First-principles data

According to optB88-vdW, the In_Sn defect (next to 1 Ge and 3 Si) in ordered Sn₀.₅Ge₀.₂₅Si₀.₂₅ (R3m) (1 of 14 replaced) (remark: doubtful: it includes the strain energy of another functional's geometry) has a substitutional energy of 0.37 eV.
According to PBE, F substituting for O in MnO (R-3m) (1 in 14) has a substitutional energy of 0.76 eV.
According to PBE, the C_N defect (next to 1 Al and 3 Ga) in ordered Ga₀.₅Al₀.₅N (P3m1) (1 of 18 replaced) (remark: doubtful: it includes the strain energy of another functional's geometry) has a substitutional energy of 3.79 eV.
According to r2SCAN, Sb substituting for Te in AgAlTe2 (R-3m) (1 in 14) (remark: doubtful: it includes the strain energy of another functional's geometry) has a substitutional energy of 1.14 eV.
According to PBEsol, the Tl_Zn defect (site 1 of 3) in Zn₃InAlO₆ (zinc indium aluminum oxide) (R3m) (1 of 12 replaced) has a substitutional energy of 2.58 eV.
At the LDA level, the Ge_Al defect in w-AlN (+2.4% (0001) epitaxial strain, dopant fraction 1/36) (remark: doubtful: it includes the strain energy of another functional's geometry) shows a substitutional energy of 4.75 eV.
According to r2SCAN+D3(BJ), the O_N defect (site 4 of 4) in alpha-N₄Si₃ (1 of 16 replaced) (remark: doubtful: it includes the strain energy of another functional's geometry) has a substitutional energy of 1.78 eV.
At the PET-MAD-S 1.6 (machine-learned potential) level, the Sb_Si defect (next to 3 Ge and 1 Si) in ordered Ge₀.₇Si₀.₃ (Cm) (1 of 9 replaced) shows a substitutional energy of 0.71 eV.